Computed values

When oxygen-deficient Ga-doped rutile TiO₂ (2 Ti-site Ga and 1 O vacancy in 8 f.u.) (most stable ordering in the search, (001) layer under -2% equibiaxial strain, P1 phase, a ≤ b along the ideal rutile axes, evaluated for one domain at constant strain and 0 K) is calculated with DFT (PBEsol) (remark: the same calculation in r2SCAN+rVV10 missed its lab check; functionals disagree on whether it's polar; the cell is polar, so this may be a frozen ferroelectric's response; r2SCAN+rVV10 missed a lab check of how strain shifts anatase's soft mode; undoped rutile TiO2 comes out much too soft), the induced polarization along the film normal at E = 1 MV/cm (softer bias polarity) is 5.18 μC/cm² and the energy stored per unit volume at a through-thickness field of 1 MV/cm of the softer polarity is 2.59 J/cm³.
When Hf-alloyed SrTiO₃ perovskite with 1 Hf on the Ti sublattice per 4 formula units ((001) film, +1% biaxial strain, space group P1, pseudocubic axes with a ≤ b, single domain, T = 0 K, constant strain) is calculated with DFT-LDA (remark: the same calculation in r2SCAN+rVV10 missed its lab check; for one orientation of the dopants; seems to include a switch that may be irreversible; the cell is polar, so this may be a frozen ferroelectric's response; r2SCAN+rVV10 missed a lab check of how strain shifts anatase's soft mode; omits the quantum motion that keeps real SrTiO3 non-polar), the induced polarization along the film normal at E = 1 MV/cm (softer bias polarity) is 22.96 μC/cm² and the energy stored per unit volume at a through-thickness field of 1 MV/cm of the softer polarity is 9.33 J/cm³.